* reconstructed, unterminated β-Si3N4(0001) slab, recoil ejection of Si from the surface, kick 50° from the outward normal at a random open azimuth to the Si atom, which has 3 Si-N bonds to the surface and lies 0.66 Å below the highest atom, 1.50 nm² cell at 0 K: r2SCAN molecular dynamics (remark: not checked against measurements) outward kinetic energy left to the SiN once it has escaped (estimated after a recoil of 22.33 eV) 0.63 eV, outward kinetic energy left to the SiN once it has escaped (estimated after a recoil of 23.01 eV) 1.17 eV, outward kinetic energy left to the Si once it has escaped (estimated after a recoil of 29.36 eV) 4.20 eV